First-principles data

Within RPBE//rev-vdW-DF2, the Langmuir–Hinshelwood step cyclo[C(CCH)CHCH(O)CHCHCH](a) + O(a) → cyclo[C(CC)CHCH(O)CHCHCH](a) + OH(a) over Mo(111) is found to have an E_a relative to separately adsorbed reactants of 1.00 eV.